SnBiO$_{2}$Cl (I4mm, #107) by rev-vdW-DF2 → bulk modulus B 47 GPa